compound  space group  system  functional  remark  result
amorphous HfO2 with 6.7 F per nm²  -  Ru atom (bonded to 10 C, and to Hf of the surface) of intact adsorbed RuCp2, coverage 0.84 per nm²  HSE06 ΔSCF on r2SCAN+rVV10 geometries  not checked against measurements; one small patch, and a learned potential made the glass; the surface is metastable, as it has a lower form; less sure for a transition metal in a compound  core-level Ru 3d5/2 binding-energy shift (relative to Ru bonded to 10 C in gaseous RuCp2) 0.53 eV
α-aluminum oxide  -  Al-site Ge neighboring O-site F (Ge_Al–F_O), charge +1, spin 1/2, about C1 symmetry, nucleus: Ge with 5 O at 1.88 to 2.13 Å, part of the defect and with the most spin  r2SCAN on HSE06 geometries  this charge is never the stable one; the isotropic part lacks core polarization  a_iso(⁷³Ge) -1229 MHz; ⁷³Ge dipolar hyperfine constant T (A∥ = a_iso + 2T) -12.4 MHz
CH2 on Al/Rh-terminated RhAl(110) with 5.9 preadsorbed Al(CH3) per nm²  -  supercell area of 1.01 nm²  rev-vdW-DF2  this method missed its lab check on clean surfaces  formation energy (reference species: CH4(g), H2(g)) 1.98 eV; adsorption energy relative to that on the clean surface (positive = destabilized) 0.69 eV
Al(CH3)2Cl(ads) → Al(CH3)Cl(ads) + CH3(ads) on θ-CuAl2(001) (Al-terminated, Cl precoverage 8.2 nm⁻²)  -  supercell area of 1.46 nm²  RPBE//rev-vdW-DF2  the surface itself rearranges; the layer rearranges into a higher form than its reference, and a lower one may exist; only an estimate, as no saddle converged  TS energy vs. gas-phase reactant 3.53 eV
Zn at the coincidence boundary between Ru (0001) and WC-prototype TaN (0001) terminated by Ta  -  areal solute density 1/1.01 nm⁻², commensurate 16:13 surface cells, θ = 13.9°, ε(TaN) = 2.2%, 2.2%  r2SCAN  not checked against measurements; an idealized interface, with no sites tried inside the TaN; the host has moments that may be an artifact; the conductor would break within itself first  surface segregation energy, substitutional solute in bulk Ru to the Ru fracture surface, negative if bound -1.27 eV
β-gallium(III) oxide  -  Ga-site Zn neighboring Ga-site Be (Zn_Ga–Be_Ga), most favourable atomic arrangement for each defect charge  HSE06  the supercell may bias an open shell's anisotropy; not checked against measurements  (0/-1) charge transition level above the VBM at -1.5% hydrostatic volume change 1.366 eV; (0/-1) charge transition level above the VBM at +1.5% hydrostatic volume change 1.506 eV; thermodynamic transition level ε(0/-1) relative to the valence band maximum under -2% biaxial strain in the (001) plane 1.256 eV; thermodynamic transition level ε(0/-1) relative to the valence band maximum under +2% biaxial strain in the (001) plane 1.566 eV; CTL (0/-1) referenced to the valence band edge at -1% strain, uniaxial loading along [100] 1.412 eV; CTL (0/-1) referenced to the valence band edge at +1% strain, uniaxial loading along [100] 1.464 eV
HfO2:S in the polar Pca21 orthorhombic phase, 3.12% anion-site substitution  -  relaxed lattice, Hf32O62S2 simulation cell  PBEsol  -  mean static dielectric constant at fixed strain 23.2; low-frequency dielectric constant along [100], the long axis, at constant strain 21.0; constant-strain static dielectric constant, b-axis component 25.2; static k value along the polar c axis at fixed strain 23.3
hexagonal La2O3  P-3m1  Sb on La's site, net spin 0 μB at charge 0 and 1 μB at charge -1  HSE06  one charge is never the lowest (negative U); such energies were too low in their lab check  vertical absorption energy for exciting an electron from the defect at charge -1 to the conduction band 2.71 eV
Ta2C  P-3m1  Zr on Ta's site, rich limits set by the pure elements or spontaneous vacancies, ignoring other compounds  RPBE on r2SCAN geometries  not checked against measurements  defect formation energy of dissolved Zr, Ta-rich chemical potentials, bulk Zr reference 0.21 eV; defect formation energy of dissolved Zr, C-rich chemical potentials, bulk Zr reference -0.78 eV
cubic Y2O3  Ia-3  Ge on Y's site next to interstitial O, charge +2, C1 symmetry, local vibrational mode: the only one found about its light atoms, mainly a stretch of O-O  r2SCAN  its lab check passed, but had no case like this  harmonic ¹⁶O → ¹⁸O isotope shift for the defect O atom -23.7 1/cm; harmonic mode shift Δν upon ¹⁸O labeling of one ¹⁶O site 1.43 Å away from the defect O -24.5 1/cm
gas-phase abstraction SiH(N(CH3)2)3 + H → SiH(N(CH2)(CH3))(N(CH3)2)2 + H2  -  -  PBE0-D3(BJ)//ωB97X-D3(BJ)  -  molar reaction enthalpy ΔrH at T = 298 K -49.1 kJ/mol
hydroxylated (101) face of α-cristobalite SiO2 with 4.9 OH nm⁻² present as single silanols  -  band of the Si-O stretch of OH bonded to Si (mixed with the motion of the slab's own bonds; bend of OH bonded to Si; 7 modes per cell) at the reacting site after the step Sn-O-H* + HfCl4 → Sn-O-HfCl3* + HCl (earlier: SnCl4 binds at O-H and loses Cl as HCl, then H2O replaces the grafted group's Cl with OH, releasing HCl (three times)), 1.6 nm² surface cell  r2SCAN+rVV10  not checked against measurements; the product may have lower forms  IR intensity per cell from the dynamic dipole normal to the surface 220 km/mol